Within DD-PBE0 on HSE06 geometries, the complex formed by a substitutional Be impurity at the B site and a substitutional Be impurity at the B site in hexagonal boron nitride (at the measured lattice, charge -1, spin 1/2, about C2 symmetry, nucleus: Be with 3 N at 1.55 to 1.58 Å, part of the defect, 1.58 Å from the atom with the most spin, mean of 2 alike) is found to have an A_iso(⁹Be) of 3.65 MHz, a ⁹Be anisotropic hyperfine parameter b (A∥ = a + 2b) of -2.11 MHz, an e²qQ/h (⁹Be) of 2.36 MHz and a N↑ − N↓ in the atom's Voronoi cell of 0.018 electrons.

Within HSE, a substitutional Be impurity at the In site in bixbyite indium sesquioxide (charge 0, spin 1/2, on the In site with 6 O at a mean 2.19 Å, about C1 symmetry, nucleus: Be with 3 O at 1.60 to 1.66 Å, part of the defect, 2.99 Å from the atom with the most spin) (remark: a lower, rearranged state exists) is found to have an A_iso(⁹Be) of 0.47 MHz, a ⁹Be anisotropic hyperfine parameter b (A∥ = a + 2b) of -0.37 MHz, an e²qQ/h (⁹Be) of 1.99 MHz, an asymmetry of the EFG tensor of 0.18, a N↑ − N↓ in the atom's Voronoi cell of -0.003 electrons and an integrated p spin density inside the atomic PAW sphere of -0.001 electrons.